DFT results

crystal  space group  theory  remark  energy of mixing from Cs5AgSe3 and Cs5AgS3 in the P31m structure [meV/atom]
Cs5AgSe2S  Cm  PBEsol+D3  doubtful: it includes the strain energy of another functional's geometry  -1.195
Cs5AgSeS2  Cm  PBEsol+D3  doubtful: it includes the strain energy of another functional's geometry  -2.698